According to HSE06 hybrid DFT, Sr2TiPbO6 [P4/mmm] has a calculated minimum direct band gap of 2.004 eV.